Ge(110) whose top-layer Ge atoms each carry one F, etch step H(g) → H (on the site's own Ge), with the surface's Ge-Ge parted (the first reaction of H• near the Ge-Ge back bond of (*Ge)(*GeF)GeF2; once the site has reacted with 1 F2), 1.36 nm² cell
functional: HSE06-D3(BJ)//r²SCAN+rVV10
remark: not checked against measurements
energy change from the separated reactants to the product: -1.44 eV

orthorhombic iridium monosilicide (Pnma), solute Au atoms, rich limits set by the pure elements or spontaneous vacancies, ignoring other compounds
functional: RPBE on r²SCAN geometries
remark: not checked against measurements
equilibrium interstitial diffusion activation energy Q in the Ir-rich limit, measured from its lowest-energy site: 2.96 eV
equilibrium interstitial diffusion activation energy Q in the Si-rich limit, measured from its lowest-energy site: 4.28 eV

single Sb adatom at an A step (with a square microfacet) of Au(111)
functional: r²SCAN+rVV10
remark: this method missed its lab check on barriers
E_a for hopping on the upper terrace: 0.168 eV
activation energy for adatom hopping along the foot of the step: 0.600 eV
descent saddle-point energy for the hop mechanism, relative to the upper-edge adsorption site: 0.498 eV
ΔE_ES for the hopping mechanism, E_TS(descent) − E_TS(terrace): 0.097 eV
activation energy for step descent via the exchange mechanism, starting at the upper edge: 0.141 eV
additional step-edge barrier for exchange descent, taken as descent saddle energy minus terrace saddle energy: -0.260 eV

gallium monophosphide, Mg at the Ga position, in its lowest form at each charge
functional: HSE06 hybrid DFT
remark: not checked against measurements
formation energy relative to the unstrained crystal at -1.5% hydrostatic volume strain, charge -1, Fermi energy at the valence band edge: 57 meV
formation energy relative to the unstrained crystal at +1.5% hydrostatic volume strain, charge -1, Fermi energy at the valence band edge: -57 meV
ΔE_form (-2% biaxial strain, (001) plane, q = -1, E_F at VBM): -5 meV
ΔE_form (+2% biaxial strain, (001) plane, q = -1, E_F at VBM): -233 meV
strain-induced shift in formation energy for charge state q = -1 with E_F at the valence band maximum, uniaxial stress along [110], ε = -1%: -40 meV
strain-induced shift in formation energy for charge state q = -1 with E_F at the valence band maximum, uniaxial stress along [110], ε = +1%: -56 meV

AlAs (F-43m) with Se on 6.25% of the As sites (1.4×10²¹ cm⁻³), periodic array of neutral dopants, at the undoped r2SCAN lattice, no spin-orbit coupling
functional: TASK on r²SCAN geometries
remark: the same calculation in HSE06 missed its lab check
optical effective mass of the undoped host in the rigid-band approximation at the same electron concentration: 0.421 m₀
unscreened intraband plasma energy ħω_p of the dopant-free host with the Fermi level rigidly shifted to the same electron density: 2.11 eV

Q³ α-cristobalite SiO2(101) surface (4.9 SiOH nm⁻²), band of the Si-O stretch of O bonded to Ru and Si (one mode per cell) at the reacting site before the step O-Ru(C5H5)* + HCOOH → O-Ru(O2CH)* + CpH (earlier: RuCp2 binds at O-H and loses Cp as CpH), 1.6 nm² cell
functional: rev-vdW-DF2
remark: such values missed their lab check in r2SCAN+rVV10
ω_harm: 983 cm⁻¹

zinc-blende GaAs (F-43m), Ti on Ga's site, charge -1, spin 1, about Td symmetry, nucleus: Ga with 4 As at 2.42 to 2.47 Å, 4.03 Å from the atom with the most spin, mean of 12 alike
functional: HSE06 hybrid DFT
remark: the isotropic part lacks core polarization
smallest-magnitude principal value of the ⁶⁹Ga hyperfine tensor: 50.1 MHz
⁶⁹Ga A-tensor eigenvalue of intermediate magnitude: 50.1 MHz
largest-magnitude principal value of the ⁶⁹Ga hyperfine tensor: 53.5 MHz

slab of Si(111) whose top-layer atoms are each capped with one H, etch step (*Si)SiBr3 + HF(g) → *SiH + SiBr3F(g) (HF breaking the last Si-Si back bond), 1.15 nm² cell
functional: r²SCAN+rVV10
d(Si–H) of the new bond in the product: 1.49 angstrom

Si2N2O (Cmc21), Hf migration by the interstitial mechanism, path: the lowest for long-range travel along one line, charge +2
functional: DFT (PBEsol)
remark: the supercell may bias an open shell's anisotropy; not checked against measurements
∂E_m/∂ε_biax in the (001) plane, tensile strain positive: -110 meV/%
strain sensitivity of the diffusion (migration) barrier, ∂E_m/∂ε, uniaxial stress along [100], tension positive: -24 meV/%

gaseous ZrCl2(OtBu), name: (tert-butoxo)dichlorozirconium
functional: G0W0@ωB97X-D3(BJ)//ωB97X-D3(BJ)
remark: not checked against measurements
binding energy of occupied level 13 counted down from the HOMO, degenerate levels counted once: 16.4 eV
binding energy of occupied level 14 counted down from the HOMO, degenerate levels counted once: 18.9 eV
binding energy of occupied level 15 counted down from the HOMO, degenerate levels counted once: 22.9 eV
binding energy of occupied level 16 counted down from the HOMO, degenerate levels counted once: 23.9 eV
binding energy of occupied level 17 counted down from the HOMO, degenerate levels counted once: 24.3 eV
binding energy of occupied level 18 counted down from the HOMO, degenerate levels counted once: 25.1 eV

a-InGaZnO (In:Ga:Zn = 3:2:1), In atom (bonded to 5 O at 2.06 to 2.32 Å) (the higher in coupling of 2 such), defect-free, quenched sample 7
functional: HSE06 on r²SCAN geometries
remark: such values missed their lab check, which had only other elements; a learned potential made the glass
indium-115 quadrupolar coupling C_Q: 475 MHz

aqueous Mo-O scission with OH⁻ as the etching species (MoO2(OH)-OMoO2OH cluster for MoO3), 4 further explicit waters, etchant at 1 mol/L, hydrolysis
functional: PBE0-D3(BJ)/SMD//B3LYP-D4
remark: this method missed its lab check; the change with temperature is unreliable; the metal has fewer neighbors than in many solids, so may react far more easily than its film; the metal may hold too few waters; ωB97M-V's barriers on metals are below measured ones; forms with a further bridge, which can be much lower, were left out
log₁₀(k_TST/s⁻¹) per bond (80 °C, [etchant] = 1 M): 4.4

gaseous Ta(NtBu)(NEtMe)2, name: (tert-butylimido)bis(ethylmethylamido)tantalum
functional: binary-encounter-Bethe (BEB) theory on G0W0 levels//ωB97X-D3(BJ)
remark: not checked against measurements
electron-impact ionisation rate coefficient for Maxwellian electrons at kT = 2 eV: 2.3e-15 m³/s
electron-impact ionisation rate coefficient for Maxwellian electrons at kT = 3 eV: 1.3e-14 m³/s
electron-impact ionisation rate coefficient for Maxwellian electrons at kT = 5 eV: 7.1e-14 m³/s
electron-impact ionisation rate coefficient for Maxwellian electrons at kT = 10 eV: 3.3e-13 m³/s

a-InGaZnO (In:Ga:Zn = 1:4:1), O atom (of those within 4 Å) whose 1s level changes most at an O vacancy (charge +2)
functional: r²SCAN with a full core hole
remark: such values missed their lab check; a learned potential made the glass; most sites include a lasting rearrangement of the glass
E_onset(defect) − E_onset(defect-free) for the O K edge of the same atom, averaged over the 4 sites bound to 2 Ga and 1 Zn: -0.46 eV
average defect-induced shift in the absorption onset of the O K edge, same atom with and without the defect, for the 11 absorbing sites bonded to 3 Ga: 0.05 eV
E_onset(defect) − E_onset(defect-free) for the O K edge of the same atom, averaged over the 3 sites bound to 1 Ga and 2 Zn: -0.22 eV
E_onset(defect) − E_onset(defect-free) for the O K edge of the same atom, averaged over the 3 sites bound to 2 In and 2 Ga: -0.44 eV
E_onset(defect) − E_onset(defect-free) for the O K edge of the same atom, averaged over the 5 sites bound to 1 In and 2 Ga: -0.24 eV
O K-edge XAS onset shift versus the same atom in the defect-free cell, averaged over 3 sites with 1 In, 1 Ga and 1 Zn neighbours: -0.27 eV

C dangling bond (backed by three Si, a C adatom over a second-layer C) with added SH near the interface of SiO2 on the polar faces of 4H-SiC, 0.4 Å into the amorphous SiO2 from interface 1, the Si face, (0001), of 4H-SiC against SiO2
functional: r2SCAN meta-GGA
remark: one site in one model; the site was built around H, so may be tight; a lower structure may be missing; a nearby site is lower; a lower state of another sort isn't counted; its depth differs with its charge; not checked against measurements
SH-radical binding energy (bound if >0), q = 0 before and after binding: 2.33 eV
binding energy (positive if bound) relative to a free SH radical (Fermi level at the CBM of 4H-SiC): 2.33 eV

Mg/Si co-substituted AlN in the layered hexagonal phase, kept flat, with cation-site fractions of 8.33% and 8.33%, respectively, clamped to the wurtzite phase's (0001) plane at -3% biaxial strain, one quasi-random Al40Mg4Si4N48 cell
functional: HSE06 on r²SCAN+rVV10 geometries
remark: not checked against measurements
energy difference from the wurtzite film, E − E_film(wurtzite): 662.0 meV per formula unit